When In<sub>2</sub>B<sub>4</sub>N<sub>3</sub>P<sub>3</sub> (space group C222, #21) is calculated with DFT-r2SCAN, the heat of formation is -0.09 eV/atom.
When MgZn3Se4 (space group Pmm2) is calculated with PBEsol+U, the orientationally averaged effective hole mass (harmonic average) is 0.313 m₀.
We ran DFT-PBEsol on AgZnAsO<sub>4</sub> (space group I-4, #82) and found that its Voigt–Reuss–Hill shear modulus is 14.90 GPa, its VRH Young's modulus is 40.33 GPa, its elastic tensor component C<sub>11</sub> is 78.92 GPa, its elastic tensor component C<sub>12</sub> is 60.28 GPa and its elastic tensor component C<sub>13</sub> is 38.73 GPa.
We ran rev-vdW-DF2 on TlSiS<sub>3</sub> (space group P-31m, #162) and found that its cell volume per atom is 23.0 A^3/atom.